a free-standing (101) film of 6 cation layers cut from tetragonal (P42/nmc) HfO2, indexed on a 3.6 × 3.6 × 5.2 Å cell, bare, doped with 1 Be for Hf and 1 O vacancy per 45 Å² cell, dopants in the second cation layer
functional: r2SCAN on r2SCAN+rVV10 geometries
remark: not checked against measurements; the doped film is only metastable
solution energy (taking up wurtzite BeO and giving off monoclinic HfO2): 1.390 eV per Be
vacuum-level step change ΔΔE_vac (doped minus undoped, dopant side minus opposite side): -0.85 eV